We ran r²SCAN+rVV10 on the reaction SiH2(g) + CH3* → CH2(SiH3)* (insertion in a surface bond) at a surface C atom on 4H-SiC(000-1) with all other sites capped by H (next to an H-covered C atom, in-plane cell area 0.98 nm²) and found that its Si–C distance for the bond formed in the reaction, in the product is 1.88 Å and its Si–H distance for the bond formed in the reaction, in the product is 1.49 Å.